scandium-doped wurtzite AlN (33.3% of cation sites) ((0001) film, ε_xx = ε_yy = -3%, single SQS cell (Al₃₂Sc₁₆N₄₈)) was studied in r2SCAN+rVV10, where its ECN(Al) equals 4.0, its average length of bonds to Al equals 1.886 Å, its ECN(Sc) equals 4.0, its average length of bonds to Sc equals 2.049 Å, its ECN(N) equals 3.8 and its average length of bonds to N equals 1.923 Å.
Within r2SCAN+rVV10, yttrium-doped wurtzite Al₀.₇₅Sc₀.₂₅N (16.7% of cation sites) ((0001) film, ε_xx = ε_yy = -3%, single SQS cell (Al₂₈Sc₁₂Y₈N₄₈)) is found to have an ECN(Al) of 4.0, an average length of bonds to Al of 1.898 Å, an ECN(Y) of 4.0, an average length of bonds to Y of 2.195 Å, an ECN(Sc) of 4.0 and an average length of bonds to Sc of 2.074 Å.
Within r2SCAN+rVV10, AlN with 8.33% cation-site Lu doping in the layered-hexagonal (h-BN-type) phase, layers held planar (lattice-matched in plane to wurtzite (0001), biaxially strained by +1%, one SQS supercell (Al₄₄Lu₄N₄₈)) is found to have an ECN(Al) of 3.7, an average length of bonds to Al of 1.855 Å, an ECN(Lu) of 4.6, an average length of bonds to Lu of 2.110 Å, an ECN(N) of 3.6 and an average length of bonds to N of 1.864 Å.
HfO₂:Al (18.8 cat%) in the monoclinic P21/c phase with compensating V_O on 4.69% of sites (relaxed lattice parameters and positions (zero stress), one Hf₂₆Al₆O₆₁ SQS, no configurational averaging) was studied in r2SCAN+rVV10, where its ECN(Al) equals 5.0, its average length of bonds to Al equals 1.891 Å, its ECN(Hf) equals 6.4, its average length of bonds to Hf equals 2.108 Å, its ECN(O) equals 3.1 and its average length of bonds to O equals 2.058 Å.
Within r2SCAN+rVV10, zincblende AlN with 8.33% Dy cation substitution (relaxed lattice parameters and positions (zero stress), one Al₄₄Dy₄N₄₈ SQS, no configurational averaging) is found to have an ECN(Al) of 4.0, an average length of bonds to Al of 1.900 Å, an ECN(Dy) of 4.0, an average length of bonds to Dy of 2.191 Å, an ECN(N) of 3.8 and an average length of bonds to N of 1.908 Å.
Al₀.₈₃Sc₀.₁₇N with 12.5% cation-site Y doping in the layered-hexagonal (h-BN-type) phase, layers held planar (relaxed lattice parameters and positions (zero stress), one Al₃₄Sc₈Y₆N₄₈ SQS, no configurational averaging) was studied in r2SCAN+rVV10, where its ECN(Al) equals 4.4, its average length of bonds to Al equals 1.974 Å, its ECN(Y) equals 4.8, its average length of bonds to Y equals 2.225 Å, its ECN(Sc) equals 4.8 and its average length of bonds to Sc equals 2.114 Å.
Within r2SCAN+rVV10, dual cation-doped m-ZrO₂ (P21/c) with Al on 12.5% and Si on 6.25% of cation sites and charge-compensating vacancies on 3.12% of O sites (relaxed lattice parameters and positions (zero stress), one Zr₂₆Al₄Si₂O₆₂ SQS, no configurational averaging) is found to have an ECN(Al) of 5.0, an average length of bonds to Al of 1.883 Å, an ECN(Zr) of 6.3, an average length of bonds to Zr of 2.119 Å, an ECN(Si) of 4.6 and an average length of bonds to Si of 1.738 Å.
Ca-V co-doped wurtzite AlN with 8.33% Ca and 4.17% V on the cation sites (relaxed lattice parameters and positions (zero stress), one Al₄₂Ca₄V₂N₄₈ SQS, no configurational averaging) was studied in r2SCAN+rVV10, where its ECN(Al) equals 3.9, its average length of bonds to Al equals 1.896 Å, its ECN(Ca) equals 4.0, its average length of bonds to Ca equals 2.235 Å, its ECN(V) equals 3.7 and its average length of bonds to V equals 1.812 Å.
AlN:Zn,Ti (16.7 and 16.7 cat%, respectively), layered hexagonal structure with the layers fixed flat (relaxed lattice parameters and positions (zero stress), one Al₃₂Zn₈Ti₈N₄₈ SQS, no configurational averaging) was studied in r2SCAN+rVV10, where its ECN(Al) equals 4.5, its average length of bonds to Al equals 1.949 Å, its ECN(Zn) equals 4.6, its average length of bonds to Zn equals 2.067 Å, its ECN(Ti) equals 4.6 and its average length of bonds to Ti equals 1.978 Å.
Within r2SCAN+rVV10, rock salt Al0.83Sc0.17N with compensating vacancies on 2.08% of the cation sites and compensating vacancies on 2.08% of the N sites (relaxed lattice parameters and positions (zero stress), one Al₃₉Sc₈N₄₇ SQS, no configurational averaging) is found to have an ECN(Al) of 5.7, an average length of bonds to Al of 2.033 Å, an ECN(Sc) of 5.8, an average length of bonds to Sc of 2.144 Å, an ECN(N) of 5.7 and an average length of bonds to N of 2.048 Å.
Within r2SCAN+rVV10, layered hexagonal (held flat) AlN with Hf on 12.5% of the cation sites and compensating vacancies on 4.17% of the cation sites (stress-free, one quasi-random Al40Hf6N48 cell) is found to have an ECN(Al) of 4.5, an average length of bonds to Al of 1.948 Å, an ECN(Hf) of 4.8, an average length of bonds to Hf of 2.071 Å, an ECN(N) of 4.3 and an average length of bonds to N of 1.963 Å.
zinc blende Al0.67Sc0.33N with Si on 6.25% of the cation sites and compensating vacancies on 2.08% of the cation sites (stress-free, one quasi-random Al28Sc16Si3N48 cell) was studied in r2SCAN+rVV10, where its ECN(Al) equals 4.0, its average length of bonds to Al equals 1.906 Å, its ECN(Sc) equals 3.9, its average length of bonds to Sc equals 2.071 Å, its ECN(Si) equals 3.9 and its average length of bonds to Si equals 1.768 Å.
indium-doped wurtzite AlN (33.3% of cation sites) ((0001) film, ε_xx = ε_yy = +2%, single SQS cell (Al₃₂In₁₆N₄₈)) was studied in r2SCAN+rVV10, where its ECN(Al) equals 4.0, its average length of bonds to Al equals 1.927 Å, its ECN(In) equals 4.0, its average length of bonds to In equals 2.147 Å, its ECN(N) equals 3.7 and its average length of bonds to N equals 1.970 Å.
Within r2SCAN+rVV10, antipolar Pbca ZrO₂ co-doped with 6.25% Al and 3.12% Ge on the cation sublattice and charge-compensated by 1.56% vacancies on the O sublattice (relaxed lattice parameters and positions (zero stress), one Zr₂₉Al₂GeO₆₃ SQS, no configurational averaging) is found to have an ECN(Al) of 5.5, an average length of bonds to Al of 1.958 Å, an ECN(Zr) of 6.7, an average length of bonds to Zr of 2.140 Å, an ECN(Ge) of 4.9 and an average length of bonds to Ge of 1.879 Å.
Within r2SCAN+rVV10, magnesium and vanadium co-doped zinc blende AlN, 4.17 at.% Mg and 2.08 at.% V on the cation sublattice (relaxed lattice parameters and positions (zero stress), one Al₄₅Mg₂VN₄₈ SQS, no configurational averaging) is found to have an ECN(Al) of 4.0, an average length of bonds to Al of 1.890 Å, an ECN(V) of 4.0, an average length of bonds to V of 1.820 Å, an ECN(Mg) of 4.0 and an average length of bonds to Mg of 2.028 Å.
Within r2SCAN+rVV10, zincblende Al₀.₈₃Sc₀.₁₇N with 2.08% In cation substitution (relaxed lattice parameters and positions (zero stress), one Al₃₉Sc₈InN₄₈ SQS, no configurational averaging) is found to have an ECN(Al) of 4.0, an average length of bonds to Al of 1.902 Å, an ECN(Sc) of 4.0, an average length of bonds to Sc of 2.061 Å, an ECN(In) of 4.0 and an average length of bonds to In of 2.117 Å.
Within r2SCAN+rVV10, Ca-doped zincblende Al₀.₆₇Sc₀.₃₃N (6.25% cation substitution) with charge-compensating vacancies on 2.08% of the N sites (relaxed lattice parameters and positions (zero stress), one Al₂₉Sc₁₆Ca₃N₄₇ SQS, no configurational averaging) is found to have an ECN(Al) of 3.9, an average length of bonds to Al of 1.906 Å, an ECN(Sc) of 3.9, an average length of bonds to Sc of 2.077 Å, an ECN(Ca) of 3.7 and an average length of bonds to Ca of 2.270 Å.
Within r2SCAN+rVV10, scandium-doped wurtzite AlN (41.7% of cation sites) ((0001) film, ε_xx = ε_yy = +1%, single SQS cell (Al₂₈Sc₂₀N₄₈)) is found to have an ECN(Al) of 4.0, an average length of bonds to Al of 1.917 Å, an ECN(Sc) of 4.0, an average length of bonds to Sc of 2.086 Å, an ECN(N) of 3.8 and an average length of bonds to N of 1.969 Å.
Within r2SCAN+rVV10, Al/F co-substituted polar orthorhombic ZrO₂, Al at 12.5% of the cation sublattice and F at 6.25% of the anion sublattice (relaxed lattice parameters and positions (zero stress), one Zr₂₈Al₄O₆₀F₄ SQS, no configurational averaging) (remark: the polar phase is strongly distorted; a more distorted form of the stress-free polar phase is lower) is found to have an ECN(Al) of 5.6, an average length of bonds to Al of 1.910 Å, an ECN(Zr) of 6.1, an average length of bonds to Zr of 2.120 Å, an ECN(O) of 3.1 and an average length of bonds to O of 2.087 Å.
wurtzite AlN with Zn on 8.33% of the cation sites and Ti on 8.33% of the cation sites ((0001) film at +3% biaxial strain, one quasi-random Al40Zn4Ti4N48 cell) was studied in r2SCAN+rVV10, where its ECN(Al) equals 4.0, its average length of bonds to Al equals 1.915 Å, its ECN(Zn) equals 4.0, its average length of bonds to Zn equals 2.061 Å, its ECN(Ti) equals 4.0 and its average length of bonds to Ti equals 1.947 Å.
Within r2SCAN+rVV10, ZrO₂:Al (18.8 cat%) in the monoclinic P21/c phase with compensating V_O on 4.69% of sites (relaxed lattice parameters and positions (zero stress), one Zr₂₆Al₆O₆₁ SQS, no configurational averaging) is found to have an ECN(Al) of 4.7, an average length of bonds to Al of 1.863 Å, an ECN(Zr) of 6.4, an average length of bonds to Zr of 2.126 Å, an ECN(O) of 3.0 and an average length of bonds to O of 2.062 Å.
Within r2SCAN+rVV10, perovskite-phase LaAlO₃ ((001) epitaxial film at a biaxial misfit strain of -2%, I4/mcm phase) (remark: not checked against measurements) is found to have an effective co-ordination number of aluminum of 6, a maximum aluminum offset with respect to its site in the ideal structure of 0.00 Å and a maximum oxygen offset with respect to its site in the ideal structure of 0.20 Å.
Within r2SCAN+rVV10, cubic rocksalt (B1) Al₀.₆₇Sc₀.₃₃N with 16.7% indium substitution on the cation sublattice (relaxed lattice parameters and positions (zero stress), one Al₂₄Sc₁₆In₈N₄₈ SQS, no configurational averaging) is found to have an ECN(Al) of 5.7, an average length of bonds to Al of 2.085 Å, an ECN(Sc) of 5.8, an average length of bonds to Sc of 2.192 Å, an ECN(In) of 5.9 and an average length of bonds to In of 2.241 Å.
rock salt AlN with Zn on 4.17% of the cation sites and Ti on 4.17% of the cation sites (stress-free, one quasi-random Al44Zn2Ti2N48 cell) was studied in r2SCAN+rVV10, where its ECN(Al) equals 6.0, its average length of bonds to Al equals 2.022 Å, its ECN(Ti) equals 5.9, its average length of bonds to Ti equals 2.045 Å, its ECN(Zn) equals 6.0 and its average length of bonds to Zn equals 2.123 Å.